Computed values

- isolated Al adatom at an In-alloyed A-type step edge on Al(111) (In in alternate edge sites): DFT-PBEsol (remark: the same calculation in r2SCAN+rVV10 missed its lab check on metal adatoms; the adatom is metastable, as it's lower once it enters or rearranges the surface; the added element's arrangement is assumed) E_ads at the step foot (vs. free atom, negative = bound) -3.517 eV
- single adatom of Zn at a step of type A (square microfacet) on Os(0001): DFT-PBEsol (remark: the same calculation in r2SCAN+rVV10 missed its lab check on metal adatoms) E_ads at the step foot (vs. free atom, negative = bound) -2.866 eV
- isolated Bi adatom at a close-packed step edge of Cu(100): RPBE (remark: the same calculation in r2SCAN+rVV10 missed its lab check on metal adatoms) E_ads at the step foot (vs. free atom, negative = bound) -2.983 eV
- adsorbed Mg monomer at a type-B step (triangular microfacet) on Zn(0001): RPBE (remark: the same calculation in r2SCAN+rVV10 missed its lab check on metal adatoms) E_ads at the step foot (vs. free atom, negative = bound) -1.071 eV
- single adatom of Ir at a step of type A (square microfacet) on Pt(111): r2SCAN+rVV10 (remark: this method missed its lab check on metal adatoms; functionals disagree on its spin; the slab's magnetism may be an artefact) E_ads at the step foot (vs. free atom, negative = bound) -6.228 eV
- adsorbed Cr monomer at a type-B step (triangular microfacet) on Ir(111): RPBE (remark: the same calculation in r2SCAN+rVV10 missed its lab check on metal adatoms) E_ads at the step foot (vs. free atom, negative = bound) -3.669 eV
- isolated Ta adatom at a close-packed step edge of Rh(100): RPBE (remark: the same calculation in r2SCAN+rVV10 missed its lab check on metal adatoms) E_ads at the step foot (vs. free atom, negative = bound) -8.450 eV
- a single Mg adatom at an A step (with a square microfacet) of Re(0001): r2SCAN+rVV10 (remark: this method missed its lab check on metal adatoms) E_ads at the step foot (vs. free atom, negative = bound) -3.012 eV
- single adatom of Cu at a step of type A (square microfacet) on Mg(0001): r2SCAN+rVV10 (remark: this method missed its lab check on metal adatoms; the adatom is metastable, as it's lower once it enters or rearranges the surface) E_ads at the step foot (vs. free atom, negative = bound) -3.520 eV
- isolated Cr adatom at a close-packed step edge of Ag(100): DFT-PBEsol (remark: the same calculation in r2SCAN+rVV10 missed its lab check on metal adatoms) E_ads at the step foot (vs. free atom, negative = bound) -2.726 eV
- a single Ta adatom at a close-packed step of Nb(110): DFT-PBEsol (remark: the same calculation in r2SCAN+rVV10 missed its lab check on metal adatoms) E_ads at the step foot (vs. free atom, negative = bound) -8.160 eV
- isolated Zn adatom at a close-packed step edge of V(110): DFT-PBEsol (remark: the same calculation in r2SCAN+rVV10 missed its lab check on metal adatoms) E_ads at the step foot (vs. free atom, negative = bound) -2.256 eV